Simulation summary

Crystal, Symmetry, Theory, Mean density of states in a window of roughly ±0.4 eV centred on E_F [states/eV per atom]
SrHgSn, "Cmc2₁, #36", optB88-vdW, 0.227